Computed values

C15 TaCr$_{2}$, Mo-for-Ta substitution, 12.5% Mo by DFT-r2SCAN => density of states within about 0.4 eV of the Fermi level 1.020 states/eV per atom